LiNbNCl [#187] was studied in PET-MAD-S 1.6 (machine-learned potential), where its average volume per atom equals 13.3 Å³ per atom.